DFT results

Q: What does r2SCAN+rVV10 with HSE06 band edges give for a film of HfO2(011) (Pbca) on trigonal GeO2(10-10)?
A: The E_v(HfO2) - E_v(GeO2) is 0.66 eV and the E_c(HfO2) - E_c(GeO2) is 1.24 eV.

Task: estimate the r²SCAN result for amorphous Al2O3 with a largely disordered Sc3Ir overlayer, interfacial oxygen 4.5 nm⁻² (remark: a learned potential made the glass; this method failed its lab check).
Answer: effective workfunction Φ_eff 3.323 eV

Q: What does r2SCAN+rVV10 give for I-42m Cu2ZnGeSe4(001) on Fd-3m C(100)?
A: The smallest cross-interface atomic separation is 2.03 Å.

Task: estimate the r2SCAN with HSE06 band edges result for the NbPtSi/AlGaSb2(001) interface (remark: this method failed its lab check).
Answer: electron barrier height 0.55 eV and hole barrier height 0.29 eV

Q: What does HSE06 + spin-orbit coupling give for MgS0.625Se0.375/Hg0.375Mg0.625Se on InP(001)?
A: The E_c(Hg0.375Mg0.625Se) - E_c(MgS0.625Se0.375) is -1.254 eV, the E_v(MgS0.625Se0.375) - E_v(Hg0.375Mg0.625Se) is -0.880 eV, the calculated band gap E_g of MgS0.625Se0.375 is 3.826 eV and the calculated band gap E_g of Hg0.375Mg0.625Se is 1.692 eV.

Q: What does r2SCAN+rVV10 give for HfSiO4(101)/Ni(111) (remark: this method missed its lab check)?
A: The out-of-plane static dielectric constant of the film is 11.6.

Task: estimate the r2SCAN with HSE06 band edges result for amorphous HfO2 with a Ti3Ru overlayer (remark: a learned potential made the glass; doubtful).
Answer: hole barrier height 4.263 eV

Q: What does HSE06 + spin-orbit coupling give for the junction between Ge and InxAl1−xP (x = 0.6875), strained to Ge (110) (remark: this method failed a lab check: barrier for electrons)?
A: The E_c(In0.6875Al0.3125P) - E_c(Ge) is 0.223 eV.

Q: What does r²SCAN give for amorphous ZrO2 with a crystalline Mo3YC4 overlayer, interfacial oxygen 2 nm⁻² (remark: a learned potential made the glass; this method failed its lab check)?
A: The effective workfunction Φ_eff is 3.723 eV.

Task: estimate the r2SCAN+rVV10 result for Fd-3m TiW(110) [bcc (110)] on F-43m ScAuSn(110).
Answer: smallest cross-interface atomic separation 2.74 Å and interface dipole 0.39 eV

Q: What does dielectric-dependent PBE0 give for amorphous GaYO3 on 4H-SiC (remark: a learned potential made the glass)?
A: The calculated electronic band gap of the insulating layer is 5.424 eV.

Q: What does r2SCAN with HSE06 band edges give for CoPb on amorphous SiO2 (remark: a learned potential made the glass; doubtful)?
A: The hole barrier height is 5.291 eV.

Q: What does r2SCAN+rVV10 give for NiSi(001)/Si2CN4(100) (remark: this method failed a lab check: work of separation)?
A: The separation work is 1.83 J/m².

Q: What does r2SCAN+rVV10 give for F-43m ErNiSb(110) on R3c BiAlO3(11-20)?
A: The smallest cross-interface atomic separation is 2.02 Å.

Task: estimate the r2SCAN+rVV10 result for NdSb(100)/RbO(001) (remark: this method failed a lab check: work of separation).
Answer: separation work 0.34 J/m²

Q: What does r2SCAN+rVV10 give for TaN(11-20) (P-6m2)/ferroelectric orthorhombic ZrO2(210) (remark: this method failed a lab check: work of separation)?
A: The separation work is 2.23 J/m².

Q: What does r2SCAN+rVV10 give for ZrSi(111)/In4Se3(010)?
A: The smallest cross-interface atomic separation is 2.76 Å and the interface dipole is -0.03 eV.

Q: What does HSE06 + spin-orbit coupling give for the junction between Zn0.875Mg0.125S0.9375Te0.0625 and AlP, strained to AlP (110) (remark: this method failed a lab check: barrier for electrons)?
A: The E_c(AlP) - E_c(Zn0.875Mg0.125S0.9375Te0.0625) is -0.272 eV.

Q: What does r²SCAN give for phosphorus occupying the silicon site at the interface of CaF2 grown on (111)-oriented silicon (sheet concentration of 0.49×10¹⁴ atoms/cm²) (remark: an idealized interface; this method failed its lab check)?
A: The E_seg (from bulk Si) is -0.32 eV.

Q: What does r2SCAN+rVV10 with HSE06 band edges give for a film of ZnF2(100) on CuBS2(103)?
A: The E_v(ZnF2) - E_v(CuBS2) is -4.19 eV and the E_c(ZnF2) - E_c(CuBS2) is -0.77 eV.

Task: estimate the r2SCAN+rVV10 result for ZrC(100)/TaO2(100).
Answer: separation work 2.10 J/m², smallest cross-interface atomic separation 2.03 Å and contact potential difference -0.70 eV

Task: estimate the r²SCAN result for the interface of NiSi(001) on Si(001) (remark: an idealized interface; this method failed its lab check).
Answer: Φ_Bn 0.67 eV and Schottky barrier height to p-type material, φ_Bp 0.11 eV

Q: What does r²SCAN give for ScCo on SiGe(001)?
A: The interfacial energy per unit area (γ_int) is -0.21 J/m².

Task: estimate the dielectric-dependent PBE0 result for amorphous Al0.7Si0.3O1.2N0.3 on 4H-SiC (remark: a learned potential made the glass).
Answer: calculated electronic band gap of the insulating layer 6.469 eV

Q: What does r2SCAN+rVV10 give for single-layer WS2/MoSi2(110)?
A: The rigid work of separation is 0.593 J/m², the vertical distance between the monolayer and the surface is 2.85 Å, the WF of the contact is 4.192 eV and the vacuum level shift on adding the 2D layer is 0.087 eV.

Task: estimate the r2SCAN+rVV10 result for LuRh2(100)/TlF(100) (remark: this method failed a lab check: work of separation).
Answer: separation work 1.42 J/m²

Task: estimate the r²SCAN result for the NbSn2/ZnO(0001) interface.
Answer: interfacial energy per unit area (γ_int) -0.19 J/m²

Task: estimate the r2SCAN+rVV10 result for Cs2PtC2(10-10)/La2Si2O7(011).
Answer: separation work 1.09 J/m², smallest cross-interface atomic separation 2.79 Å and interface dipole -0.75 eV

Task: estimate the r2SCAN+rVV10 result for Pb(111) bonded to diamond-structured C(110) (remark: this method failed its lab check).
Answer: ideal work of separation (W_sep) 2.03 J/m², W_ad (capped at 2γ_metal) 0.93 J/m² and contact angle (CA) 0 degrees
As measured, Pb on C (graphite) has a work of adhesion of 0.075 J/m² (liquid metal, contact angle).

Q: What does r²SCAN give for O as an interstitial at the interface of Sc3Si5(11-20) on Si(001) (1.12×10¹⁴ per cm²) (remark: another sort of site lies lower; an idealized interface; this method failed its lab check)?
A: The Φ_Bn is 0.05 eV and the Schottky barrier height to p-type material, φ_Bp is 0.72 eV.

Task: estimate the r2SCAN+rVV10 result for Ga(010) on ZrN(001) (rock salt structure).
Answer: ideal work of separation (W_sep) 1.69 J/m², W_ad (capped at 2γ_metal) 1.69 J/m², contact angle (CA) 74 degrees and interface distance d_int 2.46 Å

Q: What does r2SCAN+rVV10 with HSE06 band edges give for a film of InGaP2(112) [zincblende (110)] on ZnGa2O4(110)?
A: The E_v(InGaP2) - E_v(ZnGa2O4) is 2.85 eV and the E_c(InGaP2) - E_c(ZnGa2O4) is 0.22 eV.